Simulation summary

Crystal, Symmetry, Method, Average volume per atom [Å³ per atom]
rhombohedral lead cadmium tin telluride (Pb2Cd2SnTe5), R3m, r2SCAN, 32